Al5Co2Rh2Ru [Cm], (010) facet, slab thickness = 4.1 Å by GAM → electronic density of states near the Fermi level (within about 0.2 eV) 0.804 states/eV per atom, spin polarization P close to the Fermi level -33.20 %, highest spin moment of any atom 1.486 μ_B
GeSiCSn [Pmm2], (100) facet, slab thickness = 16.2 Å by DFT-PBEsol → electronic density of states near the Fermi level (within about 0.2 eV) 0.137 states/eV per atom
V3Ag2S6Se [P-62m], (10-10) facet, slab thickness = 14.1 Å by DFT-r2SCAN → electronic density of states near the Fermi level (within about 0.2 eV) 0.270 states/eV per atom
HfMnSb2 [P-3m1] by BLYP → electronic density of states near the Fermi level (within about 0.2 eV) 0.658 states/eV per atom, Fermi-surface average of v_F 3.815 10⁵ m/s, spin polarization P close to the Fermi level 1.71 %, highest spin moment of any atom 3.281 μ_B
Mg2LaAs2, (10-11) film, about 10 Å thick (on the ordered crystal's own axes), with Bi for the outermost As by vdW-DF → electronic density of states near the Fermi level (within about 0.2 eV) 0.562 states/eV per atom
Hf3FeRh2 [P4/mmm], (101) surface, 11.9 Å film by DFT (LDA) → electronic density of states near the Fermi level (within about 0.2 eV) 0.822 states/eV per atom, spin polarization P close to the Fermi level 6.49 %, highest spin moment of any atom 0.441 μ_B
NiAgCu5 [R3m], (11-20) surface, 5.2 Å film by DFT-r2SCAN → electronic density of states near the Fermi level (within about 0.2 eV) 0.443 states/eV per atom, spin polarization P close to the Fermi level -21.36 %, highest spin moment of any atom 0.742 μ_B
RuO2 [P42/mnm] by SCAN+rVV10 → electronic density of states near the Fermi level (within about 0.2 eV) 0.485 states/eV per atom
Al2NiRhLa [P4/nmm], (100) facet, slab thickness = 8.5 Å by HSEsol → electronic density of states near the Fermi level (within about 0.2 eV) 0.572 states/eV per atom
IrV11 [Immm], (001) facet, slab thickness = 18.7 Å by DFT-r2SCAN → electronic density of states near the Fermi level (within about 0.2 eV) 1.158 states/eV per atom
Ni3PtFe3Mn [P4mm], (110) facet, slab thickness = 9.2 Å by DFT-PBEsol → electronic density of states near the Fermi level (within about 0.2 eV) 0.860 states/eV per atom, spin polarization P close to the Fermi level -47.15 %, highest spin moment of any atom 3.889 μ_B
AlAg2Te3 [Cc], (010) facet, slab thickness = 13.3 Å by r2SCAN+SOC → electronic density of states near the Fermi level (within about 0.2 eV) 0.596 states/eV per atom
TiSe [Pnma], (110) surface, 9.0 Å film by rev-vdW-DF2 → electronic density of states near the Fermi level (within about 0.2 eV) 0.998 states/eV per atom
PdIn2 [I4/mcm] by DFT-HSE06 (remark: doubtful) → electronic density of states near the Fermi level (within about 0.2 eV) 0.301 states/eV per atom
MnPdCaGe2 [I-4m2], (100) facet, slab thickness = 8.3 Å by DFT-r2SCAN → electronic density of states near the Fermi level (within about 0.2 eV) 0.529 states/eV per atom, highest spin moment of any atom 3.951 μ_B
InNiNb4C2 [P-6m2], (11-20) facet, slab thickness = 6.2 Å by r2SCAN+rVV10 → electronic density of states near the Fermi level (within about 0.2 eV) 0.622 states/eV per atom
Zn4AgAu5 [P4/mmm] by DFT-PBEsol → electronic density of states near the Fermi level (within about 0.2 eV) 0.252 states/eV per atom
PdNiF2 [R-3m], (11-20) surface, 5.7 Å film by DFT-PBEsol → electronic density of states near the Fermi level (within about 0.2 eV) 1.011 states/eV per atom, spin polarization P close to the Fermi level -35.04 %, highest spin moment of any atom 1.528 μ_B
GaCuHfSc [F-43m], (110) facet, slab thickness = 9.2 Å by DFT-r2SCAN (remark: doubtful) → electronic density of states near the Fermi level (within about 0.2 eV) 0.607 states/eV per atom, highest spin moment of any atom 0.384 μ_B
In5P3As2 [R-3m], (11-20) surface, 7.8 Å film by DFT (LDA) (remark: doubtful) → electronic density of states near the Fermi level (within about 0.2 eV) 0.398 states/eV per atom
Au4TiMg [P4/mmm], (110) facet, slab thickness = 9.6 Å by DFT-PBEsol → electronic density of states near the Fermi level (within about 0.2 eV) 0.786 states/eV per atom
GaRhZr [P-62m], (10-10) facet, slab thickness = 12.5 Å by DFT-r2SCAN → electronic density of states near the Fermi level (within about 0.2 eV) 0.593 states/eV per atom
Rh3Hf2Y [P4/mmm], (110) facet, slab thickness = 9.1 Å by DFT-HSE06 → electronic density of states near the Fermi level (within about 0.2 eV) 0.493 states/eV per atom
PtCaBa [P4/nmm], (100) facet, slab thickness = 4.7 Å by HSE03 (remark: doubtful) → electronic density of states near the Fermi level (within about 0.2 eV) 0.575 states/eV per atom